First-principles data

Crystal & Case & Functional & Remark & Energy change on ligand uptake [eV] \\
\hline
clean m-ZrO₂(-111) & reaction Zr(acnac)* + Hacnac(g) → Zr(acnac)2* + H* (on O) (acnac = 4-iminopent-2-en-2-olate) at a top Zr atom (originally bonded to 6 O), 1.33 nm² supercell & ωB97M-V//r2SCAN+rVV10 & not checked against measurements; a state may be metastable & -1.62 \\